Calculated properties

Task: estimate the ωB97M-V//ωB97X-D3(BJ) result for the gas-phase abstraction Rh(EtCp)(CO)2 + H → Rh(cyclo[C(CH2CH2)CHCHCHCH])(CO)2 + H2.
Answer: Eckart tunnelling factor κ at 100 °C for the highest TS 3.8, Eckart tunnelling factor κ at 200 °C for the highest TS 2.2, Eckart tunnelling factor κ at 300 °C for the highest TS 1.7 and Eckart tunnelling factor κ at 400 °C for the highest TS 1.5

Q: What does PBEsol (partly with r²SCAN force constants) + T-matrix and Boltzmann transport give for interstitial Li in rutile SnO2 (P42/mnm) (charge +1, no free-carrier scattering, averaged over directions) (remark: the same calculation in r2SCAN missed its lab check on dopants that give free carriers; the defect's scattering is probably a little low)?
A: The number density of defects degrading the 300 K lattice thermal conductivity by 10% is 6.3e+19 per cm³.

Task: estimate the HSE06-D3(BJ)//r²SCAN+rVV10 with a ωB97M-V cluster correction result for the reaction ZrCl4 → ZrCl3* + Cl* (dissociative adsorption) on clean α-quartz SiO2(0001) with its dangling bonds closed by Si-O-Si linkages (computational cell spanning 1.44 nm^2) (remark: r2SCAN+rVV10 missed its lab check on barriers; another bond may react more easily; may be largely strain).
Answer: reverse barrier height 0.01 eV

Q: What does PBE0-D3(BJ)/SMD//B3LYP-D4 give for the aqueous oxidation of the Ge-Si bond of Ge(OH)3-SiH3 (a cluster model of SiGe) by H2O2 with NH3 (3 further explicit waters, etchant at 1 mol/L, its parts already together, multistep oxidation) (remark: this method missed its lab check)?
A: The G_rel of the reactant complex (RC) at 25 °C, with the infinitely separated reactants set to zero is 15.7 kJ/mol, the relative Gibbs energy of TS1 (Si-O formation, 25 °C, separated reactants taken as zero) is 41.9 kJ/mol, the free energy ΔG of the first reaction intermediate (scissile bond intact) relative to the separate reactants at 25 °C is 28.8 kJ/mol, the Gibbs energy of the second reaction intermediate referenced to the infinitely separated reactants (after bond scission, with no group in its place, 25 °C) is -13.8 kJ/mol, the Gibbs energy of the third transition state relative to the separated reactants (Ge-O forms, O-O breaks and 2 H transfers, 25 °C) is 29.0 kJ/mol and the ΔG of the product complex vs. separated reactants (25 °C) is -414.9 kJ/mol.

Q: What does ωB97M-V/SMD//B3LYP-D4 with 12 explicit outer waters give for the [TiF2(OH)3(H2O)]²⁻ dianion in the aqueous phase (doublet state, octahedral geometry)?
A: The intrinsic atomic orbital charge summed over the explicit outer waters is -0.61 e.

Q: What does r²SCAN+rVV10 give for a surface Hf atom (bonded to 6 O, and to F of the adsorbate; 3.3 Å below the adsorbate-free surface's top heavy atom; one of 2 alike) beside intact adsorbed TaF5 on amorphous HfO2 with 6.7 OH groups/nm² (coverage = 0.84/nm2) (remark: one small patch, and a learned potential made the glass)?
A: The shortest Hf–O bond length is 1.99 angstrom, the largest bond length d(Hf–O) is 2.27 angstrom and the d(Hf–F_ads) is 2.15 angstrom.

Q: What does r²SCAN give for an O atom (bonded to 2 Ga and 1 Zn; 3.68 Å from the defect) at interstitial H (charge +1; as a hydroxyl; nearest metals Ga at 2.5 Å, Ga at 2.5 Å, Zn at 2.9 Å, In at 3.0 Å and In at 4.0 Å) in In-Ga-Zn oxide (amorphous, 1:2:1 metal atomic ratio) (remark: such values missed their lab check; a learned potential made the glass; includes a lasting rearrangement of the glass)?
A: The ¹⁷O NMR quadrupolar coupling parameter C_Q is 5.15 MHz and the EFG tensor asymmetry is 0.39.

Task: estimate the HSE06-D3(BJ)//r²SCAN+rVV10 result for the reaction GeH3SiH3(g) → GeH2SiH3* + H* (dissociative adsorption) at the two atoms of one dimer (bare Ge and bare Ge) on H-terminated Ge(001)-(2×1) except at the reaction site (2.56 nm² simulation cell) (remark: not checked against measurements).
Answer: adsorption energy of the reactant before it reacts (negative values mean binding) -0.72 eV and overall reaction energy, from the separated reactants to the product -2.18 eV

Task: estimate the transition-state theory with Eckart tunneling on CCSD(T)//ωB97X-D3(BJ) result for the gas-phase proton-transfer reaction Ti(OH)2Cl2 + H2O → Ti(OH)3Cl + HCl (remark: the same calculation in ωB97M-V missed its lab check on rates; its basis overbinds saddles with such heavy atoms, so the barrier is probably too low).
Answer: log10 rate constant (cm3 molecule-1 s-1, 100 °C, high-P limit) -18.1, log10 rate constant (cm3 molecule-1 s-1, 200 °C, high-P limit) -17.1, log10 rate constant (cm3 molecule-1 s-1, 300 °C, high-P limit) -16.5 and log10 rate constant (cm3 molecule-1 s-1, 400 °C, high-P limit) -16.0

Q: What does ωB97M-V/SMD//B3LYP-D4 with no outer waters give for the aqueous conversion of [Cu(C6H5N3)2(H2O)]⁺ (T-shaped, singlet, ligand bound by 2 ring N, protonated at ring N ×2) to [Cu(C6H5N3)2]⁺ (linear, singlet, ligand bound by 2 ring N, protonated at ring N ×2) (balanced by liquid water; ligand, in any protonation state: benzotriazole) (remark: not checked against measurements)?
A: The Gibbs energy change under standard-state conditions at 25 °C is -4.9 kJ/mol.

Q: What does a collision-limit estimate on ωB97M-V//PBE0-D3(BJ) give for the gas-phase reaction [Y(NHMe)3]2 → 2 Y(NHMe)3 (remark: not checked against measurements)?
A: The upper limit of log10 k∞ (k∞ in s⁻¹) at 400 °C is 0.3.

Task: estimate the r²SCAN result for interstitial B near the interface of SiO2 on Si3N4 (1.1 Å into the amorphous Si3N4 from interface 2, bonded to 1 N + 2 O at charge +3, bonded to 1 N + 1 O + 1 Si at charge -1) (remark: one site in one model; a metastable level in HSE06; the glass itself may hold the carrier; includes a wider rearrangement of the stack; not converged with the cell's size; the same calculation in HSE06 missed its lab check).
Answer: E_t − E_v (0/-1), a-Si3N4 0.43 eV

Task: estimate the optB88-vdW//rev-vdW-DF2 result for the reaction Rh(CH2CHCH2)(CO)2* → Rh(CO)2* + CH2CHCH2* on Si-terminated MnP-type RhSi(011) (axes b < a < c) precovered with 7.6 Cl per nm² (1.58 nm² cell) (remark: the same calculation in rev-vdW-DF2 missed its lab check on clean surfaces' barriers; the layer rearranges into a higher form than its reference, and a lower one may exist; the barrier may be too high, as the path starts above the reactants' lowest state).
Answer: reaction barrier measured from the adsorbed reactant 0.61 eV

Q: What does DD-RSH-CAM give for Rh incorporated on the Zn sublattice (RhZn) in MgZnO2 (Pmc2_1, no. 26) (ordered alloy)?
A: The nearest-neighbour Rh–O distance, charge state +3 is 1.79 angstrom, the displacement of Rh from the lattice site in charge state +3 is 0.31 angstrom, the nearest-neighbour Rh–O distance, charge state +2 is 1.88 angstrom, the displacement of Rh from the lattice site in charge state +2 is 0.31 angstrom, the nearest-neighbour Rh–O distance, charge state +1 is 2.03 angstrom and the displacement of Rh from the lattice site in charge state +1 is 0.28 angstrom.

Task: estimate the r²SCAN result for an O atom (bonded to 3 In; 3.27 Å from the defect) at interstitial H (charge +1; as a hydroxyl; nearest metals In at 2.4 Å, In at 2.6 Å, Zn at 2.8 Å, In at 2.8 Å and In at 2.8 Å) in amorphous In-Zn mixed oxide with a molar In-to-Zn ratio of 5:1 (remark: not checked against measurements; a learned potential made the glass; without the cell's charged background, about 0.2 eV higher per unit of positive charge; with the core hole its sign may differ).
Answer: initial-state contribution to the O 1s binding energy shift from the average over O atoms in the defect-free film -0.30 eV and defect-induced initial-state shift in the O 1s binding energy of the same atom 0.14 eV

Task: estimate the optB88-vdW//rev-vdW-DF2 result for the reaction Pt(CH3)2(CO)2* → Pt(CH3)(CO)2* + CH3* on Si-terminated PtSi(011) (axes b < a < c) precovered with 5.7 I per nm² (periodic surface cell of 1.58 square nanometres) (remark: the same calculation in rev-vdW-DF2 missed its lab check on clean surfaces' barriers; the surface itself rearranges; the layer rearranges into a higher form than its reference, and a lower one may exist).
Answer: reaction barrier measured from the adsorbed reactant 1.80 eV and transition-state energy referenced to the vapor-phase reactant 1.21 eV

Task: estimate the RPBE at r²SCAN's lattice result for a P–Si defect pair (PC–SiC) in 4H-SiC (4H, q = +1, Cs symmetry).
Answer: ⟨d(Si–Si)⟩ over 4 Si neighbors of the defect Si 2.150 angstrom

Task: estimate the r²SCAN result for cleavage through a sheet of Mg on Ir sites in the (111) plane of Ir (Fm-3m) (3.91 Mg per nm² or 1 per 4 primitive cells of the plane, neutral cell, cut between atomic planes 2.22 Å apart).
Answer: unrelaxed E_sep (opening δ = 0.25 Å) 0.518 J/m^2, unrelaxed E_sep (opening δ = 0.45 Å) 1.289 J/m^2, unrelaxed E_sep (opening δ = 0.65 Å) 2.080 J/m^2, unrelaxed E_sep (opening δ = 0.9 Å) 2.938 J/m^2, unrelaxed E_sep (opening δ = 1.4 Å) 4.074 J/m^2 and unrelaxed E_sep (opening δ = 2.2 Å) 4.812 J/m^2

Q: What does r²SCAN give for Pt incorporated on the Al sublattice (PtAl) in α-Al2O3 (energetically preferred configuration in each charge state) (remark: the supercell may bias an open shell's anisotropy; not checked against measurements)?
A: The slope of the defect formation energy versus biaxial strain in the (001) plane (tensile positive) for charge state 0 is -242 meV/%, the lowest slope of formation energy vs. tensile strain among defect orientations, uniaxial stress along [100], charge 0 is -118 meV/% and the rate of change of the formation energy with uniaxial-stress tensile strain along [100], q = 0, highest value over orientations is -52 meV/%.

Task: estimate the RPBE//rev-vdW-DF2 result for CH3OH* → CH2OH* + H* on acac-precovered Ru(0001) (2.5 acac/nm²) (1.59 nm² cell, acac: acetylacetonate) (remark: the barrier may be too high, as the path starts above the reactants' lowest state; the reactant is unbound in this method, so this means little).
Answer: reaction barrier measured from the adsorbed reactant 0.15 eV

Q: What does r²SCAN give for an O atom (bonded to 1 In and 2 Ga; 3.38 Å from the defect) at interstitial H (charge -1; as H on metal; nearest metals In at 1.7 Å, Zn at 2.7 Å, Zn at 2.9 Å, Ga at 3.3 Å and Ga at 3.8 Å) in In-Ga-Zn oxide (amorphous, 2:3:1 metal atomic ratio) (remark: such values missed their lab check; a learned potential made the glass; usually not the lowest form at this charge; includes a lasting rearrangement of the glass)?
A: The ¹⁷O NMR quadrupolar coupling parameter C_Q is 6.07 MHz and the EFG tensor asymmetry is 0.27.

Q: What does r²SCAN with a full core hole give for an O atom (neighbours Ga at 1.87 Å (which has 5 O), In at 2.10 Å (5 O), In at 2.17 Å (6 O), In at 2.47 Å (6 O)) in amorphous In-Ga mixed oxide with a molar In-to-Ga ratio of 1:2 (sample 5, generated by quenching, no defect introduced, smeared by 1 eV, energy axis anchored to the peak position measured for ZnO) (remark: not checked against measurements; a learned potential made the glass)?
A: The X-ray absorption cross-section σ at O K-edge peak 1 of 3 is 1.17 Mb, the cross section at the 2nd of 3 maxima in the O K-edge NEXAFS is 0.72 Mb and the O K-edge absorption cross section at the 3rd of 3 peaks is 0.47 Mb.

Task: estimate the TASK result for C on O's site near the interface of amorphous Al2O3 on bixbyite In2O3(001) (2.5 Å into the bixbyite In2O3 from interface 1) (remark: one site in one model; the defect moves or rebonds away from this site; includes a wider rearrangement of the stack; an unsure charge correction; the same calculation in HSE06 missed its lab check).
Answer: +6/+2 transition level above the VBM of bixbyite In2O3 1.45 eV

Task: estimate the r²SCAN result for polar orthorhombic (Pca2_1) HfO2, Al on 3.12% of cation sites, Y on 3.12% of cation sites, compensating O vacancies on 1.56% of O sites (unstressed, one Hf30AlYO63 SQS, uniform polarization inversion, SA-type oxygen displacement across the cation planes, Pbcm structure on the path) (remark: the same calculation in r2SCAN+rVV10 missed its lab check; real films switch at far lower fields).
Answer: intrinsic coercive field from the maximum slope of the switching path, forward 16.5 MV/cm and ideal coercive field from the steepest point of the switching energy profile, backward 16.1 MV/cm